First-principles data

Within HSEsol, CrS in C2/c (remark: in its own antiferromagnetic order) is found to have a net magnetic moment of 0.0 μB/atom.
Within r2SCAN+U, Eu3Fe5O12 in Ia-3d is found to have a spin moment of Eu of 6.00 μB and a spin moment of Fe of 3.97 μB.